## CaGa2Br8 (space group C2/m)
r2SCAN+rVV10 results
absolute value of the nuclear quadrupole coupling constant of gallium: 15.6 MHz
highest-frequency Ga NQR line: 7.91 MHz